formula  space group  method  magnetic moment [μB/atom]
CaBrCl  Pbca  r2SCAN+rVV10  0.0
TcRe4  R-3m  r2SCAN meta-GGA  0.0